DFT results

La on Si's site near the interface of SiO2 on Si3N4, 1.8 Å into the amorphous SiO2 from interface 2, at a site bonded to 1 N + 3 O by HSE06 (remark: one site in one model; shallow levels aren't counted) => lowest-formation-energy charge state with the Fermi level at the valence band edge of amorphous Si$_{3}$N$_{4}$ 0.00 e, stable charge q with the Fermi energy at the amorphous Si$_{3}$N$_{4}$ conduction-band edge -1 e